{"formula": "hexagonal Y2In", "sg": "No. 194", "xc": "PET-OMat-S (machine-learned potential)", "softest optical mode frequency at q = 0 (negative if unstable) [cm^-1]": 60.44}
{"formula": "hexagonal ScPtGa", "sg": "No. 187", "xc": "HSEsol+SOC", "softest optical mode frequency at q = 0 (negative if unstable) [cm^-1]": 108.9}
{"formula": "ZrV", "sg": "P4/nmm", "xc": "PET-OMAD-S (machine-learned potential)", "ΔEf [eV/atom]": 0.10}
{"formula": "monoclinic InAg2Bi", "sg": "No. 6", "case": "8 GPa", "xc": "HSE12s+SOC", "D(E) averaged from about 0.2 eV below to about 0.2 eV above EF [states/eV per atom]": 0.308, "mean Fermi speed [10⁵ m/s]": 8.463}
{"formula": "rhombohedral Pb3HgSTe3", "sg": "No. 160", "xc": "HLE17", "electron band mass [m_e]": 0.25}
{"formula": "trigonal AsSeCl", "sg": "No. 156", "case": "3 GPa", "xc": "r2SCAN+D3(BJ)", "volume per atom [Å^3/atom]": 22.1}
{"formula": "tetragonal Co2Cu2Al", "sg": "No. 139", "xc": "r2SCAN", "remark": "doubtful: it relaxed to a cell whose proportions differ from the given one's by over 8%", "volume per atom [Å^3/atom]": 11.7}
{"formula": "monoclinic ordered Ba0.75Sr0.25C2", "sg": "No. 5", "xc": "HSE06", "calculated energy band gap [eV]": 3.44}
{"formula": "TiTaAl", "sg": "P63/mmc", "xc": "r2SCAN", "D(E) averaged from about 0.2 eV below to about 0.2 eV above EF [states/eV per atom]": 0.345, "polarization-averaged intraband plasma energy [eV]": 2.653, "ωp (basal plane) [eV]": 2.402, "ωp ∥ c [eV]": 3.095, "⟨ρλ⟩ (orientational average) [10⁻¹⁶ Ω m²]": 25.98, "bulk resistivity × MFP, basal plane [10⁻¹⁶ Ω m²]": 31.61}
{"formula": "ZrPdSn", "sg": "F-43m", "case": "-1% biaxial strain in the (111) plane", "xc": "PBEsol", "softest optical mode frequency at q = 0 (negative if unstable) [cm^-1]": 179.0}
{"formula": "orthorhombic Cs3RbAuBr3", "sg": "No. 38", "xc": "r2SCAN", "density ρ [g/cc]": 4.058, "mean nearest-neighbour (NN) spacing [angstrom]": 3.567, "a-axis lattice constant [angstrom]": 5.103, "lattice constant b [angstrom]": 14.41, "lattice constant c [angstrom]": 10.25, "average nearest-neighbor distance around Cs (CN = 6) [angstrom]": 3.635}
{"formula": "orthorhombic Cu2MgSiSe2Te2", "sg": "No. 42", "xc": "HISS", "electron band mass [m_e]": 0.21}
{"formula": "orthorhombic La2RhC", "sg": "No. 71", "xc": "PBEsol", "D(E) averaged from about 0.2 eV below to about 0.2 eV above EF [states/eV per atom]": 0.843, "mean Fermi speed [10⁵ m/s]": 3.202, "Voigt–Reuss–Hill shear modulus [GPa]": 20.70, "Hill Young's modulus EH [GPa]": 54.47, "polarization-averaged intraband plasma energy [eV]": 3.471, "⟨ρλ⟩ (orientational average) [10⁻¹⁶ Ω m²]": 15.88}
{"formula": "cubic Rb2NaInCl6", "sg": "No. 225", "xc": "G0W0+BSE", "lowest direct exciton binding energy [eV]": 1.092, "R(589 nm) [%]": 6.594, "refractive index n (λ = 589 nm)": 1.691}
{"formula": "Nb4AlGeC2", "sg": "P-6m2", "xc": "HSE06", "D(E) averaged from about 0.2 eV below to about 0.2 eV above EF [states/eV per atom]": 0.259}
{"formula": "monoclinic ZrTaSi2", "sg": "No. 11", "xc": "PET-OMat-S (machine-learned potential)", "volume per atom [Å^3/atom]": 16.4}